Simulation summary

r2SCAN run on Li2MgGa3 in R-3m finished: flat-surface absorptance averaged over the solar spectrum = 42 %, Q_LSP (−ε′/ε″) at 300 nm = 1.54, reflectance at 300 nm = 76 %, T_vis (daylight, 10 nm thick film) = 12 %, reflectance contrast between polarisations at 300 nm = 5 points
r2SCAN+rVV10 run on rhombohedral Cu2NaS2 in R-3m finished: V/N = 17.2 Å^3/atom